First-principles data

## clean GaN(10-10), surface Ga atom (bonded to 4 N, and to Hf of the adsorbate; 1.2 Å below the adsorbate-free surface's top heavy atom) beside the adsorbed product of the step HfCl4 → HfCl3* + Cl*, coverage 1.01 per nm²
r²SCAN ΔSCF on r²SCAN+rVV10 geometries results
remark: its lab check passed, but had no case like this; the product may have lower forms
ΔE$_B$(Ga 2p3/2) relative to the substrate line: 0.51 eV
Ga 2p3/2 core-level shift excluding final-state screening, relative to the same line of the substrate: 0.64 eV
final-state contribution to the Ga 2p3/2 core-level shift relative to the substrate peak: -0.13 eV

## (010)-oriented β-Ga$_2$O$_3$ with a hydroxylated surface (terminal OH: 5.8 × 10¹⁴ cm⁻², bridging OH: 5.8 × 10¹⁴ cm⁻²), Ga atom (in GaHO; bonded to O, and to 4 O of the surface) of the adsorbed product of the step (O)2GaEt* + H2O → (O)2Ga(OH)* + C2H6 (earlier: GaEt3 binds at O-H and loses Et as C2H6, then the grafted group loses Et as C2H6 to another O-H), coverage 0.73 per nm²
r²SCAN ΔSCF on r²SCAN+rVV10 geometries results
remark: not checked against measurements; the product may have lower forms
core-level Ga 2p3/2 binding-energy shift (relative to Ga bonded to 3 C in gaseous GaEt3): -0.32 eV
initial-state part of the Ga 2p3/2 shift (relative to Ga bonded to 3 C in gaseous GaEt3): -0.17 eV
final-state (screening) part of the Ga 2p3/2 shift (relative to Ga bonded to 3 C in gaseous GaEt3): -0.15 eV

## Ru(0001) (clean surface), Ga atom (bonded to 3 C, and to 3 Ru of the surface) of intact adsorbed GaMe3, coverage 0.99 per nm²
RPBE ΔSCF on r²SCAN+rVV10 geometries results
remark: not checked against measurements; at best metastable, as a reacted form is lower
core-level Ga 2p3/2 binding-energy shift (relative to Ga bonded to 3 C in gaseous GaMe3, after adding the adsorbate-free surface's work function): -1.99 eV

## a-InGaZnO$_4$ with OH coverage of 6.9 nm⁻², surface Ga atom (bonded to 4 O, and to N of the adsorbate; 0.8 Å below the adsorbate-free surface's top heavy atom) beside intact adsorbed Ti(NMe2)4, coverage 0.86 per nm²
PBEsol ΔSCF on r²SCAN+rVV10 geometries results
remark: its lab check passed, but had no case like this; one small patch, and a learned potential made the glass; the surface is metastable, as it has a lower form
ΔE$_B$(Ga 2p3/2) relative to the substrate line: -0.04 eV

## CH$_3$-terminated amorphous SiO$_2$ (4.1 Si-CH$_3$ nm⁻²), Ga atom (in a molecule with no bond to the surface; bonded to 3 C) of intact adsorbed GaEt3, coverage 0.69 per nm²
HSE06 ΔSCF on r²SCAN+rVV10 geometries results
remark: not checked against measurements; one small patch, and a learned potential made the glass
core-level Ga 2p3/2 binding-energy shift (relative to Ga bonded to 3 C in gaseous GaEt3): -1.52 eV

## gaseous gallium trifluoride (GaF3), Ga atom (bonded to 3 F), isolated molecule
RPBE ΔSCF on r²SCAN+rVV10 geometries results
remark: its lab check passed, but lacked some of these elements
XPS shift ΔE$_B$ of Ga 2p3/2 relative to Ga with 3 C neighbours in trimethylgallium vapour: 3.76 eV